Calculated properties

intermediate (IM) formed from SiHCl3 and SiH2 en route to the insertion product SiH3SiCl3 in the gas phase, 2S+1 = 1, both reactant-side and product-side bonds present / ωB97M-V//ωB97X-D3(BJ) (remark: not checked against measurements) / H(298 K) − ΣH(free reactants, 298 K): -69.0 kJ/mol